Formula, Case, Method, Remark, Stable charge with the Fermi level at the VBM of amorphous InGaZnO4 [e], Stable charge with the Fermi level at the CBM of amorphous InGaZnO4 [e]
B on Si's site near the interface of amorphous SiO2 on amorphous InGaZnO4 (model 2), 3.0 Å from interface 1 on the amorphous SiO2 side, DFT (r2SCAN), one site in one model; shallow levels aren't counted; includes a wider rearrangement of the stack, 0.00, -1
V_O–S complex near the a-Al2O3/a-InGaZnO4 interface, 1.5 Å from interface 1 on the amorphous InGaZnO4 side, hybrid DFT (HSE06), one site in one model; shallow levels aren't counted, 2, 0.00